DFT results

Within r2SCAN with HSE06 band edges, interstitial nitrogen in YWN3 in C2/c, no. 15 (remark: further charges may be stable) is found to have a PL FWHM (300 K, hole capture, initial charge -1) of 0.58 eV.
A vacant fluorine site in BaSr2GaO4F in I4/mcm, no. 140 was studied in DD-RSH-CAM, where its charge-state transition level (+/0) referenced to the VBM equals 4.72 eV, its charge-state transition level (+/0) under the CBM equals 2.71 eV, its charge-state transition level (0/-) referenced to the VBM equals 6.17 eV and its charge-state transition level (0/-) under the CBM equals 1.25 eV.